Simulation summary

Compound & Space group & Method & Remark & avg. NN distance at the Pb site (12 neighbors) [Å] \\
\hline
Fe$_7$Pb & I4/mmm & DFT-r2SCAN & doubtful: the cells may differ in a second way, such as a distortion that only some of them made, so their differences needn't come from the stated change & 2.769 \\